- HF + CF₃COOH (T = 260 °C, p = 20000 Pa): PySCF (B3LYP, small basis) (remark: the pressure is the additive's, beside 1,000 Pa of HF) helper-assisted transition-state energy on nitride -0.44 eV, additive's share of the nitride etching rate 0.91, transition state energy on oxide with the additive 0.10 eV, base-10 logarithm of the etch rate of the nitride in nm/min -1.05, log₁₀(selectivity for nitride) 2.77
- HF with O=C(O)C(F)(F)C(F)(F)F at 225 °C and 1000 Pa: PySCF (B3LYP, small basis) (remark: the pressure is the additive's, beside 1,000 Pa of HF) helper-assisted transition-state energy on nitride -0.46 eV, additive's share of the nitride etching rate 0.51, transition state energy on oxide with the additive 0.11 eV, log₁₀(selectivity for nitride) 2.30